{"compound": "PdPtZn4", "space_group": "C2/m", "method": "r²SCAN", "rigidity modulus [GPa]": 47.5, "Young's modulus E [GPa]": 129, "Poisson coefficient": 0.36, "volumetric mass density [g cm⁻³]": 11.1, "incompressibility K [GPa]": 149, "elastic anisotropy index Aᵁ": 1.3}